| formula | symmetry | case | functional | calculated direct gap E<sub>g</sub>,dir [eV] |
|---|---|---|---|---|
| monoclinic C<sub>2</sub>H<sub>8</sub>FN<sub>4</sub>O<sub>4</sub>P | Cc | -2.4% uniaxial deformation along [001] | r²SCAN+D3(BJ) | 5.579 |
| rhombohedral AlInSe<sub>3</sub> | R3m | - | HSE06+D3 | 2.193 |
| tetragonal calcium carbide | P4<sub>2</sub>/mnm | - | HSE12s | 3.576 |
| Cd2GaBiO6 | R3 | on the lattice of Mg2GaBiO6 | WC | 0.507 |